Computed values

Mg-Zr co-doped wurtzite AlN with 16.7% Mg and 16.7% Zr on the cation sites, (0001) film at -1% biaxial strain, one quasi-random Al32Mg8Zr8N48 cell / HSE06 on r2SCAN+rVV10 geometries (remark: this method missed its lab check) / computed band gap Eg (counting any defect levels): 3.23 eV
Ru(0001) (clean surface), reaction HfCp2Cl2 → C10H9Cl2Hf* + H* (by C-H scission; HfCp2Cl2 = dichlorobis(cyclopentadienyl)hafnium) at a full inhibitor layer of butanethiol (bound by BuSH → C4H9S* + ½ H2; 5.7 per nm²), less one molecule per cell,, 1.57 nm² cell / r2SCAN+rVV10 (remark: an unconfirmed saddle) / d(C–H) of the reacting pair at the TS: 1.55 Å / d(H–Ru) of the reacting pair at the TS: 1.67 Å / d(C–Ru) of the reacting pair at the TS: 2.08 Å
pyrite-type PdSb2, r2SCAN structure / PBEsol + Boltzmann transport with a constant mean free path (remark: the same calculation in r2SCAN missed its lab check) / ordinary Hall coefficient for ωcτ ≪ 1 at 295 K (RH < 0 for electrons): 5.16 ×10⁻¹⁰ m³/C
InGaZnO4 in the amorphous phase, O atom (bonded to 1 In, 2 Ga and 1 Zn; 2.72 Å from the defect) at an O vacancy (charge 0; the missing O was bonded to 2 Ga and 1 Zn; nearest metals Ga at 1.6 Å, Ga at 1.6 Å, Zn at 2.0 Å, Zn at 3.8 Å and In at 3.8 Å) / r2SCAN meta-GGA (remark: such values missed their lab check; a learned potential made the glass) / ¹⁷O NMR quadrupolar coupling parameter C_Q: 3.90 MHz / asymmetry ηQ of the quadrupole coupling tensor: 0.82